crystal, symmetry, case, functional, remark, result
NH4⁺-assisted Ta–O cleavage by aqueous HF2⁻ in the TaO(OH)2-OTaO(OH)2 model of Ta2O5, -, "3 further explicit waters, etchant at 1 mol/L, its parts already together, a path on which the metal first binds the new group", ωB97M-V/C-PCM//B3LYP-D4, "this method missed its lab check; in ωB97M-V/SMD it lies below a neighboring minimum, so is no barrier from that side; includes the metal's uptake of water; the metal may hold too few waters; forms with a further bridge, which can be much lower, were left out", "G_rel of the Ta–F bond-forming, H-transfer transition state TS1 (25 °C, zero at separated reactants) -109.2 kJ mol⁻¹"
Ru(acac)3* → Ru(CH3C(O)CHC(CH2)O)(acac)2* + H* on Si-modified Ru(10-15) (Si coverage 5.9 nm⁻²), -, "1.69 nm² cell, acac: acetylacetonate", optB88-vdW//rev-vdW-DF2, the same calculation in rev-vdW-DF2 missed its lab check on clean surfaces' barriers, activation barrier relative to the adsorbed reactant 0.38 eV; TS energy vs. gas-phase reactant -1.62 eV
SiH2Cl2 adsorbed on Si-terminated NbSi2(10-12) precovered with 13.7 Si per nm², -, 1.53 nm² cell, rev-vdW-DF2, the layer has a lower arrangement that the search missed, "r_max(Cl–Si), adsorbate-internal bonds 2.07 Å; silicon–hydrogen bond length in the adsorbate 1.48 Å"
pristine Co(0001), -, "C atom (bonded to H, 2 C and Mo, and to Co of the surface) of intact adsorbed Mo(C6H6)2, coverage 1.19 per nm²", PBEsol ΔSCF on r2SCAN+rVV10 geometries, "not checked against measurements; partly dissociated, with a bond stretched by over 18%", "core-level C 1s binding-energy shift (relative to C bonded to H, 2 C and Mo in gaseous Mo(C6H6)2, after adding the adsorbate-free surface's work function) -0.66 eV"
zinc blende AlN with Sr on 12.5% of the cation sites and Sn on 12.5% of the cation sites, -, "stress-free, one quasi-random Al36Sr6Sn6N48 cell", r2SCAN+rVV10, -, effective coordination number (ECN) of N 3.5; mean bond length around N 1.931 Å
"silanol-terminated SiO2 (α-cristobalite, (101) face) with 4.9 single ≡Si–OH sites per nm²", -, "C atom (in C7H14HfN3; bonded to 3 H and N; one of 2 alike) of the adsorbed product of the step O-Hf(C5H5)(NMe2)2* + N2H4 → O-Hf(C5H5)(NMe2)(NHNH2)* + HNMe2 (earlier: HfCp(NMe2)3 binds at O-H and loses NMe2 as HNMe2), coverage 0.61 per nm²", r2SCAN+rVV10, the product may have lower forms, length of the shortest carbon–hydrogen bond 1.09 Å; max. C-H bond distance 1.10 Å; C-N bond distance 1.46 Å; z − z(top heavy atom of the adsorbate-free surface) 2.2 Å
"hydroxylated wurtzite ZnO(0001), with 5.6 bridging OH per nm²", -, "surface Zn atom (bonded to 4 O, and to O of the adsorbate; 1.1 Å below the adsorbate-free surface's top heavy atom; one of 4 alike) beside reacted HCOOH (split into OH (on Zn) and CHO (on O and Zn)), coverage 0.92 per nm²", r2SCAN ΔSCF on r2SCAN+rVV10 geometries, the slab has an unscreened polarization field; the slab's own field lowers the top's lines by roughly 0.2 eV against the substrate's; other products may be lower, binding energy offset of the zinc 2p3/2 photoemission peak from the substrate's own peak 0.13 eV; Zn 2p3/2 BE shift from the substrate line (initial-state part only) -0.24 eV
first transition state in the aqueous cleavage of the Ge-Ge bond of Ge(GeH3)2(OH)-GeH3 (a cluster model of germanium) by NH2O⁻, -, "3 further explicit waters, etchant at 1 mol/L, associative path; at this point: Ge-O forms and H transfer", ωB97M-V/SMD//B3LYP-D4, -, WBI of the Ge–Ge bond to the leaving group 0.96; IAO partial charge of the central Ge 0.46 e; partial charge on the leaving germanium from intrinsic atomic orbital analysis 0.26 e; bond order (Wiberg) of the nascent Ge–O bond 0.12
"cyclic fragment cyclo[CH2CH2CH2CH2CH2] adsorbed at the Sc/Si-terminated (010) facet of ScSi, with c < a < b", -, -, rev-vdW-DF2, this method missed its lab check on binding energies, "ΔG_ads (harmonic approximation, 200 °C, 10 Pa) 0.69 eV; ΔG_ads (harmonic approximation, 300 °C, 10 Pa) 0.94 eV; ΔG_ads (harmonic approximation, 400 °C, 10 Pa) 1.19 eV"
amorphous In-Zn oxide (In:Zn = 1:2), -, "O atom (bonded to 2 In and 2 Zn; 2.93 Å from the defect) at an O vacancy (charge +2; the missing O was bonded to 2 In and 2 Zn; nearest metals Zn at 2.2 Å, In at 2.5 Å, In at 2.6 Å, Zn at 2.7 Å and Zn at 3.1 Å)", HSE06 on r2SCAN geometries, such values missed their lab check; a learned potential made the glass, NQCC C_Q for ¹⁷O 1.84 MHz
B(CH3)3 + CH3SH → B(CH3)2(SCH3) + CH4 (gas-phase protonolysis), -, -, transition-state theory with Eckart tunneling on r2SCAN-D4//ωB97X-D3(BJ), the same calculation in ωB97M-V missed its lab check on rates, log₁₀[k∞(100 °C)/(cm³ molec⁻¹ s⁻¹)] -24.6; log₁₀[k∞(200 °C)/(cm³ molec⁻¹ s⁻¹)] -22.5; log₁₀[k∞(300 °C)/(cm³ molec⁻¹ s⁻¹)] -21.1; log₁₀[k∞(400 °C)/(cm³ molec⁻¹ s⁻¹)] -20.0
"amorphous multicomponent oxide with In, Ga and Zn cations in a mole ratio of 2:1:3", -, "O atom (bonded to 2 In and 1 Zn; 3.81 Å from the defect) at an O vacancy holding one H (charge +1; as H on metal; the missing O was bonded to 4 In; nearest metals In at 2.1 Å, In at 2.2 Å, In at 2.4 Å, In at 2.7 Å and Zn at 3.0 Å)", LAK on r2SCAN geometries, such values missed their lab check; a learned potential made the glass, NQCC C_Q for ¹⁷O 4.38 MHz
"clean (010)-oriented NiSi surface (Pnma convention, b shorter than a and c)", -, "surface Si atom (bonded to 4 Ni, and to Cl and Nb of the adsorbate; 0.1 Å above the adsorbate-free surface's top heavy atom; one of 2 alike) beside reacted NbCl5 (split into Cl3Nb (on Ni and Si), Cl (on Si) and Cl (on Ni and Si)), coverage 0.89 per nm²", RPBE ΔSCF on r2SCAN+rVV10 geometries, "its lab check passed, but had no case like this; the thin slab distorts; the surface is metastable, as it has a lower form; other products may be lower", BE(Si 2p3/2) relative to the Fermi edge with single-line experimental calibration 100.04 eV; binding energy offset of the silicon 2p3/2 photoemission peak from the substrate's own peak 0.37 eV
an extra Fe atom in amorphous HfO2, -, "charge +3, Fermi level at mid-gap, mean over cells' lowest sites", PBEsol on r2SCAN geometries, not checked against measurements; a learned potential made the glass; the glass settled further in some cells, solution energy with bulk iron as the reference state 1.73 eV; formation energy with μ_Fe set to the energy of an isolated Fe atom -3.93 eV
"Se-doped SiGe (F-43m, 6.25% of Si sites substituted, 1.5×10²¹ cm⁻³)", -, "ordered alloy, periodic array of neutral dopants, at the undoped r2SCAN lattice, site symmetry -43m, no spin-orbit coupling", HSE06 on r2SCAN geometries, not checked against measurements; its carriers are neither clearly free nor bound, energy separation of filled and empty bands in the doped crystal at the calculated k-points 0.049 eV
single W adatom atop a coherently strained Ru monolayer on W(110), -, -, RPBE, "not checked against measurements; the search for paths was incomplete; a lower route may have been missed; a lower site may have been missed; the adatom is metastable, as it's lower once it enters or rearranges the surface; it may sink or react before it hops; the clean slab's structure differs between functionals; the added element's arrangement is assumed", lowest hopping diffusion barrier 0.846 eV; adatom–substrate atom exchange barrier 0.518 eV
"β-Si3N4(0001) (NH2: 6.0/nm², NH: 6.0/nm²)", -, "reaction Ga-N-H* + TiCl4 → Ga-N-TiCl3* + HCl (next cycle's ligand exchange; following N-H* + GaMe3 → N-GaMe2* + CH4 and then N-GaMe2* + NH3 → N-GaMe(NH2)* + CH4 and then N-GaMe(NH2)* + NH3 → N-Ga(NH2)2* + CH4; the grafted Ga is bonded to one N and one NH2 of the surface), 1.50 nm² cell", transition-state theory on r2SCAN+rVV10, this method missed its lab check on barriers; a higher saddle may lie on the way; the products lie above the transition state, log10(kf/s⁻¹) at 100 °C starting from the adsorbed pre-reaction complex -0.4; log10(kf/s⁻¹) at 200 °C starting from the adsorbed pre-reaction complex 2.3; log10(kf/s⁻¹) at 300 °C starting from the adsorbed pre-reaction complex 4.1; log10(kf/s⁻¹) at 400 °C starting from the adsorbed pre-reaction complex 5.3
"reaction SiH(SiH3)2-SiH3 + HF2⁻ (Si-Si cleavage, aqueous, Si cluster model)", -, "6 further explicit waters, etchant at 1 mol/L, associative path", PBE0-D3(BJ)/SMD//B3LYP-D4, "this method missed its lab check; rough, as its top isn't a saddle", "overall free-energy barrier ΔG‡ (25 °C, largest climb from the reactants or any earlier minimum) 139.5 kJ mol⁻¹; log10 of the per-bond transition state theory rate in s⁻¹ at 25 °C in 1 M etchant -11.6"
ferroelectric orthorhombic HfO2, -, "N incorporated on the O sublattice neighboring Ti incorporated on the Hf sublattice, charge 0, spin 1/2, on the O site with 3 Hf at a mean 2.10 Å, about C1 symmetry, nucleus: O with 3 Hf at 2.11 to 2.21 Å and 1 Ti at 2.28 Å, 2.68 Å from the atom with the most spin", HSE06, this charge is never the stable one; the electron may be partly the host's own, ¹⁷O Fermi contact term -18.6 MHz; ¹⁷O anisotropic hfi parameter (A∥ − a)/2 -6.11 MHz; ¹⁷O CQ -2.09 MHz; EFG asymmetry parameter η 0.31; spin density integrated over the atom's Voronoi cell 0.037 electrons; PAW-sphere s spin population of the atom 0.002 electrons
gas-phase dissociation Me2S⁺ → SMe⁺ (rearranged) + CH3, -, parent molecule: dimethyl sulfide, ωB97M-V//ωB97X-D3(BJ), not checked against measurements, energy change on dissociation at 0 K 2.40 eV
amorphous In-Zn oxide (In:Zn = 1:1), -, "O atom (bonded to 3 In and 1 Zn at 2.02 to 2.39 Å), defect-free, quenched sample 7", HSE06 on r2SCAN geometries, such values missed their lab check; a learned potential made the glass, NQCC C_Q for ¹⁷O -2.52 MHz
a-InZnO (In:Zn = 1:3), -, "Zn atom (with a share of the trapped electrons; neighbours O at 1.94, 2.08 and 2.11 Å; nearest metal Zn at 2.45 Å; 2.38 Å from the defect) at interstitial H (charge -1; as a hydroxyl; nearest metals Zn at 2.4 Å, Zn at 2.4 Å, Zn at 2.7 Å, Zn at 2.8 Å and Zn at 2.9 Å)", r2SCAN, "a learned potential made the glass; it may ionize in a larger cell; metals trap two of the electrons, and in HSE06 such forms are almost never as stable as charge +1; includes a lasting rearrangement of the glass", defect-induced increase in the s-electron population of the atom's sphere 0.06
orthorhombic ZnMgO2, Pmc21, "Ru in an interstitial position, an ordered alloy", r2SCAN with HSE06 band edges, a lower state may be missing, q_max (stable charge states) 4 e; lowest charge state that is stable 0.00 e
the gas-phase ion-pair formation e⁻ + Si(OH)(OMe)3 → Si(OMe)3⁺ + OH⁻ + e⁻, -, -, CCSD(T)//ωB97X-D3(BJ), not checked against measurements, 0 K thermochemical limit for the reaction 10.19 eV
"amorphous multicomponent oxide with In, Ga and Zn cations in a mole ratio of 4:1:1", -, "O atom (bonded to 3 In and 1 Zn; 3.75 Å from the defect) at two interstitial H from a split H2 (charge 0; as one H on metal and a hydroxyl; the metals nearest to either H are In at 1.8 Å, In at 2.6 Å, In at 2.6 Å, In at 2.6 Å and In at 2.7 Å)", r2SCAN, not checked against measurements; a learned potential made the glass; with the core hole its sign may differ, "O 1s binding energy shift without final-state effects, relative to the O average in the defect-free film -0.48 eV; initial-state ΔBE(O 1s) vs. the same atom without the defect -0.08 eV"
Mo_W in free-standing monolayer 2H-WSe2 under 4% biaxial tensile strain, -, -, HSE06, "such sites, shapes and spins missed their lab check", "M_tot (spin only, q = 0) 0.0 μ_B; nearest-neighbour Mo–Se distance in charge state 0 2.55 Å; net atomic charge of Mo from Bader analysis, charge state 0 1.06 e"
"Zn0.67Mg0.33O, layered hexagonal, buckling suppressed by constraint, Sc dopant on 4.17% and compensating V_cation on 2.08% of cation sites", -, "stress-free, one quasi-random Zn29Mg16Sc2O48 cell", PBEsol, the same calculation in HSE06 missed its lab check, calculated VBM–CBM gap (counting any defect levels) 1.4 eV
Y2O3 with an amorphous structure, -, "reaction Y-O + NH3 → Y-NH2 + H-O of one molecule with one Y-O bond, at one 2.12 Å bond picked for a low transition state, with the attacked Y bonded to 5 O, and the leaving O to 4 Y at angles of 96°, 98° and 160° to the bond", r2SCAN on r2SCAN+rVV10 geometries, not checked against measurements; a learned potential made the glass; other bonds change too; the search is unsure in glasses with a metal, ΔE(free molecule + empty glass → pre-reaction complex) 0.04 eV
hydroxyl-covered anatase TiO2(001) with a terminal OH density of 4.7 × 10¹⁴ cm⁻², -, "surface Ti atom (bonded to 6 O; 1.5 Å below the adsorbate-free surface's top heavy atom) beside intact adsorbed SiHCl3, coverage 0.78 per nm²", r2SCAN ΔSCF on r2SCAN+rVV10 geometries, "its lab check passed, but had no case like this; the real surface's full reconstruction is left out; its calibration, in a metal, may not carry over; less sure for a transition metal in a compound", BE(Ti 2p3/2) relative to E_vac of the surface prior to adsorption (single-line experimental calibration) 463.34 eV
"(100) surface of TiN, initially bare, where 8.4 N per nm² are each replaced by 2 O", -, "recoil ejection of TiO from the surface, kick along the outward normal to the group TiO as a whole with ligands that it shared with its neighbours, which has 1 Ti-N, 3 Ti-O and 2 O-Ti bonds to the surface and whose Ti lies 2.55 Å below the highest atom, 0.71 nm² cell at 0 K, one trajectory after a recoil of 12.57 eV", r2SCAN molecular dynamics, -, PE gain (t = 8.77 fs) 1.39 eV; PE gain (t = 18.26 fs) 2.97 eV; PE gain (t = 28.79 fs) 4.61 eV; PE gain (t = 41.56 fs) 6.59 eV; PE gain (t = 54.63 fs) 7.96 eV; PE gain (t = 74.28 fs) 9.44 eV
cubic AlSc, Pm-3m, "Fe diffusion by exchange with a vacancy, on Al's site, paired with a vacancy of Al", optB86b-vdW on r2SCAN geometries, -, Fe magnetic moment in the lowest-energy configuration 0 μ_B
dissociation of Ir(CH2CHCH2)(CO)3* into Ir(CH2CHCH2)(CO)2* and CO* on the Ir(111) surface precovered with CO at 5.6 nm⁻², -, 1.61 nm² cell, harmonic transition-state theory on r2SCAN+rVV10//rev-vdW-DF2, "the same calculation in rev-vdW-DF2 missed its lab check on clean surfaces' barriers; a bond is so stretched that an adsorbate may be little more than its pieces; a ligand is bound by another atom than usual; an adsorbed state may be short-lived; the barrier may be far too high, as the path may not begin at the reactant's lowest pose; may be too fast, as any rise to the separated fragments isn't counted", lg(k_fwd/s⁻¹) at 200 °C 4.6; lg(k_fwd/s⁻¹) at 300 °C 6.1; lg(k_fwd/s⁻¹) at 400 °C 7.2